Computed values

BaSrZrTiO6 (Pmmm), -0.8% uniaxial strain along [010] by rigid-ion Morse (force field) => volume per atom 13.4 A^3/atom
Nb2Te5 (Cmmm) by MACE-MPA-0 (machine-learned potential) => volume per atom 35.6 A^3/atom